Simulation summary

PBEsol ΔSCF on r²SCAN+rVV10 geometries predicts that a surface Ir atom (bonded to 9 Ir, and to Mo of the adsorbate; level with the adsorbate-free surface's top heavy atom) beside intact adsorbed MoOCl4 on clean (111) surface of iridium (surface coverage 0.98 nm⁻²) (remark: its lab check passed, but had no case like this; partly dissociated, with a bond stretched by over 18%; at best metastable, as a reacted form is lower) has an Ir 4f7/2 BE (vs. E_F, one-point calibration to experiment) of 60.54 eV and a XPS chemical shift of Ir 4f7/2 from the substrate component of -0.27 eV.